Simulation summary

[r2SCAN] ScPd6As (space group P4/mmm): absorptive part of the interband relative permittivity at 0.5 eV = 46, absorptive part of the interband relative permittivity at 0.75 eV = 42, absorptive part of the interband relative permittivity at 1 eV = 41, absorptive part of the interband relative permittivity at 1.25 eV = 27, absorptive part of the interband relative permittivity at 1.5 eV = 25, absorptive part of the interband relative permittivity at 2 eV = 29
[r2SCAN] Mg3Ni2 (space group R-3): unscreened intraband plasma energy = 3.97 eV, unscreened plasma energy (minimum over polarisation directions) = 3.75 eV, lowest bulk plasmon energy = 11.82 eV, plasmonic figure of merit −ε′/ε″ at 633 nm = 0.40, solar absorptance α_s (opaque) = 34 %, T_vis of a 10 nm film = 26 %